According to DFT-r2SCAN, the recoil ejection of F from the surface of monoclinic HfO2(-111), starting from the bare surface, with 2 F put in place of O at 0.8 per nm² (outermost F atom with 3 F-Hf bonds to the surface, recoil along the outward surface normal, 1.31 nm² cell, 0 K) (remark: not checked against measurements) has an energy to remove a neutral F atom to infinity without relaxation of 7.03 eV.